| Compound | Symmetry | Case | Functional | Remark | Result |
|---|---|---|---|---|---|
| tetragonal magnesium zinc oxide (Mg6ZnO7) | #139 | - | SevenNet-0 (machine-learned potential) | - | lowest optical phonon at the zone centre (negative if imaginary) 97.29 cm⁻¹ |
| rhombohedral Ge2 Hf1 N8 Si3 | #166 | - | HSE | - | theoretical smallest direct gap 2.353 eV |
| tetragonal copper gallium tin telluride (CuGaSnTe4) | #82 | at the lattice parameters of CuAlSnTe4 | vdW-DF-cx | - | theoretical smallest direct gap 0.425 eV |
| tetragonal rubidium gold hydride (Rb2AuH5) | #107 | - | HSE | - | theoretical band gap 2.6 eV |
| trigonal Pb2 Se2 Sn1 Te1 | #164 | - | r²SCAN | without LO-TO splitting | highest zone-center phonon frequency 141 cm-1 |
| tetragonal lead gold oxide (Pb5Au2O8) | #139 | - | HSE | - | theoretical band gap 0.6 eV |
| Ti3Au2NiInAl2 | Amm2 | - | r²SCAN | - | density of states within about 0.2 eV of the Fermi level 0.727 states/eV per atom |
| BeHgGeTe4 | I-4 | - | HSE | without LO-TO splitting | highest zone-center phonon frequency 452 cm-1 |